- N_O-H complex near the a-HfO2/a-InGa3Zn2O8 interface, distance from interface 1 into the amorphous InGa3Zn2O8: 6.4 Å: r²SCAN (remark: one site in one model; a metastable level in HSE06; the passivant doesn't stay bonded at the defect; its depth differs with its charge; the same calculation in HSE06 missed its lab check) transition level above valence band of amorphous InGa3Zn2O8 (+1/0) 0.14 eV
- V_O with added N near the a-Al2O3/a-InGa3Zn2O8 interface, distance from interface 1 into the amorphous Al2O3: 1.2 Å: r²SCAN (remark: one site in one model; the glass itself may hold the carrier; the same calculation in HSE06 missed its lab check) transition level above valence band of amorphous InGa3Zn2O8 (+1/0) 0.88 eV, transition level above valence band of amorphous InGa3Zn2O8 (0/-1) 1.14 eV